DFT results

At the DFT-PBE level, a neutral boron vacancy in calcite-type iron(III) borate (R-3c) (40-site supercell) shows a mean radial displacement of the defect's first coordination shell (positive outward) of 0.261 angstrom and a maximum host-atom displacement Δr_max of 0.309 angstrom.
At the DFT-PBE level, a neutral Sc vacancy (12-fold site) in ScBAs2 (Cm) (36-atom cell) shows a mean radial displacement of the defect's first coordination shell (positive outward) of 0.019 angstrom and a maximum host-atom displacement Δr_max of 0.157 angstrom.
According to DFT-PBE, a neutral oxygen vacancy (site 3 of 6) in MgZn5O6 (P3m1) (36-site supercell) has a mean radial displacement of the defect's first coordination shell (positive outward) of -0.073 angstrom and a maximum host-atom displacement Δr_max of 0.310 angstrom.
At the r2SCAN+rVV10 level, a neutral tungsten vacancy (site 2 of 4) in ordered WSe0.25Te1.75 (Cm) (24-site supercell) shows a mean radial displacement of the defect's first coordination shell (positive outward) of -0.050 angstrom and a maximum host-atom displacement Δr_max of 0.381 angstrom.
At the DFT-PBE level, a neutral copper vacancy in WMoCuAl5 (Cmmm) (+1.5% biaxial strain in the (110) plane of the ordered structure, 32-atom supercell) shows a mean radial displacement of the defect's first coordination shell (positive outward) of -0.019 angstrom and a maximum host-atom displacement Δr_max of 0.025 angstrom.
At the rev-vdW-DF2 level, a neutral sulfur vacancy (site 2 of 4) in ordered Sn0.25Ge0.75S (Pm) (32-site supercell) shows a mean radial displacement of the defect's first coordination shell (positive outward) of -0.333 angstrom and a maximum host-atom displacement Δr_max of 0.433 angstrom.
According to DFT-PBEsol, a neutral Co-on-Ti antisite in TiCo2Al (P4/mmm) (32-atom cell) has a mean radial displacement of the defect's first coordination shell (positive outward) of -0.018 angstrom and a maximum host-atom displacement Δr_max of 0.101 angstrom.
At the DFT-PBEsol level, a neutral silicon vacancy (site 5 of 9) in ordered Ge0.1Si0.9 (Cm) (30-site supercell) shows a mean radial displacement of the defect's first coordination shell (positive outward) of -0.288 angstrom and a maximum host-atom displacement Δr_max of 0.478 angstrom.
At the DFT-PBEsol level, a neutral oxygen vacancy (next to 2 Ti) in tetragonal lead(II) titanate (30-site supercell) shows a mean radial displacement of the defect's first coordination shell (positive outward) of 0.122 angstrom and a maximum host-atom displacement Δr_max of 0.166 angstrom.
According to DFT-PBE, a neutral Pt-on-Ga antisite in PtHg2GaPb2 (R-3m) (24-atom cell) has a mean radial displacement of the defect's first coordination shell (positive outward) of -0.086 angstrom and a maximum host-atom displacement Δr_max of 0.134 angstrom.
At the DFT-PBE level, a neutral arsenic vacancy (next to 3 Al and 1 Ga) in ordered Ga1.5Al0.5NAs (P3m1) (32-site supercell) shows a mean radial displacement of the defect's first coordination shell (positive outward) of -0.268 angstrom and a maximum host-atom displacement Δr_max of 0.343 angstrom.
At the DFT-PBEsol level, a neutral Ba vacancy (9-fold site) in Ba3Mo2O7 (I4/mmm) (24-atom cell) shows a mean radial displacement of the defect's first coordination shell (positive outward) of 0.027 angstrom and a maximum host-atom displacement Δr_max of 0.112 angstrom.